Calculated properties

bixbyite In2O3(111) with a bridging hydroxyl coverage of 3.4 OH/nm², reaction O-H* + InMe2(dmp) → O-InMe(dmp)* + CH4 (first ligand exchange; dmp = 3-dimethylaminopropyl), periodic surface cell, 1.78 nm²; r2SCAN+rVV10; Bader partial charge of the reacting hydrogen atom at the transition state 0.44 e; Bader partial charge of the reacting indium atom at the transition state 1.38 e; Bader partial charge of the reacting carbon atom at the transition state -0.42 e
β-Si3N4(0001) with 6.0 NH2 and 6.0 NH per nm², reaction Si-N-H* + WF6 → Si-N-WF5* + HF (next cycle's ligand exchange; following N-H* + SiCl4 → N-SiCl3* + HCl and then N-SiCl3* + NH3 → N-SiCl2(NH2)* + HCl and then N-SiCl2(NH2)* + NH3 → N-SiCl(NH2)2* + HCl and then N-SiCl(NH2)2* + NH3 → N-Si(NH2)3* + HCl; the grafted Si is bonded to one NH of the surface), 1.50 nm² cell; r2SCAN+rVV10 (remark: charges from the smooth valence density); AIM charge of the reacting H atom in the transition structure 0.62 e; AIM charge of the reacting W atom in the transition structure 3.24 e; AIM charge of the reacting F atom in the transition structure -0.75 e
amorphous SiO2 surface with 4.1 OH groups per square nanometer, reaction O-H* + O-La(OH)2* → (O)2La(OH)* + H2O (condensation; following O-H* + LaCp3 → O-La(C5H5)2* + CpH and then O-La(C5H5)2* + H2O → O-La(C5H5)(OH)* + CpH and then O-La(C5H5)(OH)* + H2O → O-La(OH)2* + CpH; the grafted La is bonded to two O and three OH of the surface), slab area 1.45 nm² per cell; r2SCAN+rVV10 (remark: one patch of a glass that a learned potential made; other bonds change too; charges from the smooth valence density); AIM charge of the reacting H atom in the transition structure 0.66 e; AIM charge of the reacting La atom in the transition structure 2.25 e